With HSE06, we obtain for niobium on the zirconium site (4-fold site) in orthorhombic Zr5Si2As (Fmmm) (substitution level 1/20) a density of states within about 0.4 eV of the Fermi energy of 0.611 states/eV per atom. With r2SCAN, we obtain for a neutral Ca interstitial in Ca5NbN4F2 (Amm2) (36-atom cell) a maximum host-atom displacement of 1.473 Å. With PBEsol, we obtain for the (010) facet of monoclinic MnCu2Zn6 (C2/m) (3.8 Å thick) (remark: not the ground state) a net magnetization of 0.40 μB per atom. Calculations on a neutral arsenic vacancy in monoclinic As2Te5 (C2/m) (As-rich case, periodic cell with 35 atoms) with MS-B86bl (remark: doubtful: it includes the strain energy of another functional's geometry) yield an E_f of 0.84 eV. With PBEsol, we obtain for NbW2Mo8 (C2/m) a density of states within about 0.4 eV of the Fermi energy of 0.567 states/eV per atom. Calculations on the (100) facet of tetragonal Ti2Pt (I4/mmm) (9.4 Å thick) with rev-vdW-DF2 yield a vacuum work function of 3.92 eV. With r2SCAN, we obtain for a neutral Ag vacancy (site 1 of 2) in Ag2In2GeSe6 (Cc) (44-atom cell) a mean outward relaxation of the nearest neighbours around the defect of -0.059 Å and a maximum host-atom displacement of 0.179 Å. Calculations on a (001)-oriented slab of Pt4NiCu4 (film thickness ~7 Å, plane indexed on the ordered lattice) with optPBE-vdW yield a vacuum work function of 5.30 eV.